DFT results

Task: estimate the DFT-r2SCAN result for P21/c ZrO2 with 6.25% of the cations replaced by Nd, charge-balanced by O vacancies at 1.56% site concentration (on a (111) polar-phase template at +2% epitaxial strain, in its own energetically favored orientation, one Zr30Nd2O63 quasirandom configuration) (remark: not checked against measurements).
Answer: mean static dielectric constant at fixed strain 22.2, zero-frequency out-of-plane permittivity, strain-clamped, with long axis roughly 55° and twofold axis roughly 55° from the film normal and the normal in the obtuse monoclinic angle 22.5, average ion-clamped dielectric constant ε∞ 4.95, smallest eigenvalue of the static εr tensor at zero strain change 18.9, intermediate principal clamped static permittivity ε^S 23.0 and largest principal static εr at constant strain 24.5

Task: estimate the r²SCAN+rVV10 result for the P21/c monoclinic phase of HfO2 with Sc dopants on 6.25% of cation sites and Mo co-dopants on 3.12% (zero stress, one Hf29Sc2MoO64 special quasirandom structure (SQS)).
Answer: mean static dielectric constant at fixed strain 18.1, smallest eigenvalue of the static εr tensor at zero strain change 14.5, intermediate principal clamped static permittivity ε^S 18.9 and largest principal static εr at constant strain 20.8